DFT results

We ran r²SCAN+U on the (111) surface of NbMoO4 in Cmmm (ending in 2 O over NbMo) and found that its surface formation energy is 1.3 J/m^2. We ran r²SCAN on a B1 In1 La3(110) slab in #221 (outermost layer half a plane of La, subsurface LaInB) and found that its surface formation energy is 0.8 J/m^2. We ran r²SCAN on a low-cristobalite GaPO4(011) slab (outermost layer 2 O, subsurface O) and found that its surface formation energy is 0.9 J/m^2. We ran r²SCAN on a Co3 Ga2 Mn1(001) slab in #65 (outermost layer half a plane of MnGa2, subsurface 3 Co) and found that its surface formation energy is 2.1 J/m^2.